Simulation summary

low-density a-InGaZnO<sub>4</sub> model with ρ = 4.75 g·cm⁻³, O atom (bonded to 2 Ga and 1 Zn; 2.94 Å from the defect) at an O vacancy holding two H (charge 0; as two H on metals; the missing O was bonded to 1 In, 1 Ga and 1 Zn; nearest metals Ga at 2.0 Å, Zn at 2.2 Å, In at 2.2 Å, Ga at 3.0 Å and Zn at 3.7 Å) by HSE06 on r2SCAN geometries (remark: such values missed their lab check; a learned potential made the glass) -> quadrupole coupling C_Q of ¹⁷O 5.30 MHz